hexagonal Y2Mg6Zr [P6/mmm] by r²SCAN => states at the Fermi level 0.73 per eV per atom
rhombohedral Mg12IrIn6 [R-3] by r²SCAN => states at the Fermi level 0.31 per eV per atom
monoclinic ZrCo3Si2 [C2/m] by r²SCAN => states at the Fermi level 0.38 per eV per atom
cubic Fe2CoGe [F-43m] by r²SCAN => states at the Fermi level 0.67 per eV per atom
orthorhombic LaTh3Bi4 [Cmmm] by r²SCAN+rVV10 => states at the Fermi level 0.66 per eV per atom
cubic MnPdAuIn [F-43m] by r²SCAN => states at the Fermi level 0.36 per eV per atom
orthorhombic LaRh5Si2 [Immm] by r²SCAN => states at the Fermi level 0.49 per eV per atom
Ca2GeSi [Amm2] by r²SCAN => states at the Fermi level 0.35 per eV per atom
monoclinic Ni3Cu2Zn4 [C2/m] by r²SCAN => states at the Fermi level 0.40 per eV per atom
CaGa2Al4 [Cmmm] by r²SCAN => states at the Fermi level 0.39 per eV per atom
tetragonal Y5Al2Sn [I4/mcm] by r²SCAN => states at the Fermi level 0.62 per eV per atom
cubic Ba2MnNbS6 [Fm-3m] by r²SCAN => states at the Fermi level 0.29 per eV per atom
tetragonal MgTi2In3 [P4/mmm] by r²SCAN => states at the Fermi level 0.50 per eV per atom
monoclinic SrPd3P [Cm] by r²SCAN => states at the Fermi level 0.28 per eV per atom
tetragonal Rh3AuGa2 [P4/mmm] by r²SCAN => states at the Fermi level 0.47 per eV per atom
W6MoCr [P4/mmm] by r²SCAN => states at the Fermi level 0.50 per eV per atom